Computed values

r²SCAN+rVV10 predicts that H-covered Co(0001) at a coverage of 14.3 H atoms/nm², starting from the clean surface (surface area of 0.63 nm² per cell) has a mean Bader charge (added H bonded to 3 Co, in an hcp hollow) of -0.34 e and a mean H-Co bond length (added H bonded to 3 Co, in an hcp hollow) of 1.732 Å.
r²SCAN+rVV10 gives Cl-covered AlN(101̄0) at a coverage of 8.6 Cl atoms/nm², starting from the clean surface (surface area of 0.93 nm² per cell) (remark: a rebuilt layer, which a real surface needn't reach) an avg. Bader partial charge, added Cl on 2 Al of -0.85 e and a mean Cl-Al bond length for added chlorine bonded to 2 Al of 2.326 Å.
r²SCAN+rVV10 predicts that initially bare ZrN(100), after adsorbing 19.1 O per nm² (0.84 nm² cell) (remark: a rebuilt layer, which a real surface needn't reach; the slab may be too thin) has an avg. Bader partial charge, added O on 3 Zr of -1.33 e and a mean O-Zr bond length for added oxygen bonded to 3 Zr of 2.109 Å.
r²SCAN+rVV10 predicts that HCl/hexagonal La₂O₃(0001) at 5.8 HCl nm⁻², from the clean surface (surface area of 1.20 nm² per cell) (remark: a rebuilt layer, which a real surface needn't reach) has an avg. Bader partial charge, added H on 1 O of 0.58 e and a mean H-O bond length for added hydrogen bonded to 1 O of 0.976 Å.